| formula | method | weighted surface energy of the Wulff shape [J m⁻²] | ECS flatness | energy of formation of a 5 nm nanocrystal [eV per atom] |
|---|---|---|---|---|
| beta-tin tetraborate | DFT-PBEsol | 0.73 | 1.077 | -2.253 |